Calculated properties

formula; space group; theory; remark; calculated energy band gap [eV]
Na-Pd-Pt-In compound Na2PdPtIn; P2/m; r2SCAN+rVV10; -; 0.0
niobium iridium silicide NbIrSi2; Pbam; r²SCAN; -; 0.0
Cu2BiTbO2S2; P4mm; HSE06; 4f levels left out; 1.7
BeHf4Zr2Cl12; P-1; HSE06; -; 1.6